[N12] ZnInPTe (space group R3m), on the lattice of ZnInPSe: single-crystal elastic constant C33 = 141.6 GPa, single-crystal elastic constant C44 = 22.95 GPa, Voigt-Reuss-Hill Poisson ratio ν_VRH = 0.361, vL (polycrystal) = 4.686 km/s, S-wave velocity of the polycrystalline material = 2.187 km/s, Debye temperature derived from elastic moduli = 254.4 K
[DFT-r2SCAN] Ni4Ag5 (space group I4/mmm), on the lattice of Ni4Cu5: single-crystal elastic constant C33 = 562.5 GPa, single-crystal elastic constant C44 = 199.9 GPa, Voigt-Reuss-Hill Poisson ratio ν_VRH = 0.380, vL (polycrystal) = 6.978 km/s, S-wave velocity of the polycrystalline material = 3.071 km/s, Debye temperature derived from elastic moduli = 464.4 K
[DFT-PBEsol] CdPd2 (space group No. 194): single-crystal elastic constant C33 = 311.0 GPa, single-crystal elastic constant C44 = 8.81 GPa, Voigt-Reuss-Hill Poisson ratio ν_VRH = 0.406
[DFT-PBEsol] Pd4Pt3 (space group No. 146), keeping the Pt3Ni4 lattice: single-crystal elastic constant C33 = 746.2 GPa, single-crystal elastic constant C44 = 104.1 GPa, Voigt-Reuss-Hill Poisson ratio ν_VRH = 0.387, vL (polycrystal) = 6.002 km/s, S-wave velocity of the polycrystalline material = 2.578 km/s, Debye temperature derived from elastic moduli = 372.8 K
[DFT-PBEsol] Hg3Ir2Sc3 (space group No. 189): single-crystal elastic constant C33 = 172.1 GPa, single-crystal elastic constant C44 = 47.66 GPa, Voigt-Reuss-Hill Poisson ratio ν_VRH = 0.328, vL (polycrystal) = 3.779 km/s, S-wave velocity of the polycrystalline material = 1.913 km/s, Debye temperature derived from elastic moduli = 239.8 K
[DFT-PBEsol] Li2NaKRb4Te4 (space group No. 121): single-crystal elastic constant C33 = 25.03 GPa, single-crystal elastic constant C44 = 6.74 GPa, Voigt-Reuss-Hill Poisson ratio ν_VRH = 0.308, vL (polycrystal) = 2.760 km/s, S-wave velocity of the polycrystalline material = 1.454 km/s, Debye temperature derived from elastic moduli = 146.6 K
[DFT-r2SCAN] Ti3Ru2Al (space group P4/mmm), on the lattice of Ti3Cu2Al: single-crystal elastic constant C33 = 201.8 GPa, single-crystal elastic constant C44 = 68.51 GPa, Voigt-Reuss-Hill Poisson ratio ν_VRH = 0.345, vL (polycrystal) = 6.134 km/s, S-wave velocity of the polycrystalline material = 2.985 km/s, Debye temperature derived from elastic moduli = 407.4 K
[DFT-PBEsol] CrTa8 (space group No. 139): single-crystal elastic constant C33 = 311.1 GPa, single-crystal elastic constant C44 = 67.33 GPa, Voigt-Reuss-Hill Poisson ratio ν_VRH = 0.353, vL (polycrystal) = 4.311 km/s, S-wave velocity of the polycrystalline material = 2.054 km/s, Debye temperature derived from elastic moduli = 267.6 K